DFT results

CaSr2BN3 [#123], holes by HSE06 + SOC => 600 K Seebeck coefficient when doped to 1e+18 carriers per cubic centimeter 664 μV K⁻¹, 600 K Seebeck coefficient when doped to 1e+19 carriers per cubic centimeter 466 μV K⁻¹, 600 K Seebeck coefficient when doped to 1e+20 carriers per cubic centimeter 268 μV K⁻¹, 600 K Seebeck coefficient when doped to 1e+21 carriers per cubic centimeter 82 μV K⁻¹
half-Heusler IrNbGe, electrons by HSE06 + SOC => 600 K Seebeck coefficient when doped to 1e+18 carriers per cubic centimeter -522 μV K⁻¹, 600 K Seebeck coefficient when doped to 1e+19 carriers per cubic centimeter -326 μV K⁻¹, 600 K Seebeck coefficient when doped to 1e+20 carriers per cubic centimeter -148 μV K⁻¹, 600 K Seebeck coefficient when doped to 1e+21 carriers per cubic centimeter -59 μV K⁻¹
Ca2LiSiN3 [#14], holes by r2SCAN + SOC => 600 K Seebeck coefficient when doped to 1e+18 carriers per cubic centimeter 802 μV K⁻¹, 600 K Seebeck coefficient when doped to 1e+19 carriers per cubic centimeter 604 μV K⁻¹, 600 K Seebeck coefficient when doped to 1e+20 carriers per cubic centimeter 405 μV K⁻¹, 600 K Seebeck coefficient when doped to 1e+21 carriers per cubic centimeter 205 μV K⁻¹
willemite-type Zn2GeO4, electrons by r2SCAN + SOC => 600 K Seebeck coefficient when doped to 1e+18 carriers per cubic centimeter -431 μV K⁻¹, 600 K Seebeck coefficient when doped to 1e+19 carriers per cubic centimeter -239 μV K⁻¹, 600 K Seebeck coefficient when doped to 1e+20 carriers per cubic centimeter -85 μV K⁻¹
MoSb2O6 [#2], holes by HSE06 + SOC => 600 K Seebeck coefficient when doped to 1e+18 carriers per cubic centimeter 695 μV K⁻¹, 600 K Seebeck coefficient when doped to 1e+19 carriers per cubic centimeter 497 μV K⁻¹, 600 K Seebeck coefficient when doped to 1e+20 carriers per cubic centimeter 299 μV K⁻¹, 600 K Seebeck coefficient when doped to 1e+21 carriers per cubic centimeter 109 μV K⁻¹
alpha-As2Te3 [C2/m], holes by HSE06 + SOC => 600 K Seebeck coefficient when doped to 1e+18 carriers per cubic centimeter 516 μV K⁻¹, 600 K Seebeck coefficient when doped to 1e+19 carriers per cubic centimeter 367 μV K⁻¹, 600 K Seebeck coefficient when doped to 1e+20 carriers per cubic centimeter 195 μV K⁻¹, 600 K Seebeck coefficient when doped to 1e+21 carriers per cubic centimeter 82 μV K⁻¹
strontium vanadium oxide SrV2O6 [#62], holes by r2SCAN + SOC (remark: The holes are so heavy that they may hop rather than move in bands, which the calculation assumes) => 600 K Seebeck coefficient when doped to 1e+18 carriers per cubic centimeter 857 μV K⁻¹, 600 K Seebeck coefficient when doped to 1e+19 carriers per cubic centimeter 659 μV K⁻¹, 600 K Seebeck coefficient when doped to 1e+20 carriers per cubic centimeter 461 μV K⁻¹, 600 K Seebeck coefficient when doped to 1e+21 carriers per cubic centimeter 266 μV K⁻¹
NbOCl3 [#113], electrons by HSE06 + SOC (remark: The electrons are so heavy that they may hop rather than move in bands, which the calculation assumes) => 600 K Seebeck coefficient when doped to 1e+18 carriers per cubic centimeter -866 μV K⁻¹, 600 K Seebeck coefficient when doped to 1e+19 carriers per cubic centimeter -668 μV K⁻¹, 600 K Seebeck coefficient when doped to 1e+20 carriers per cubic centimeter -470 μV K⁻¹, 600 K Seebeck coefficient when doped to 1e+21 carriers per cubic centimeter -276 μV K⁻¹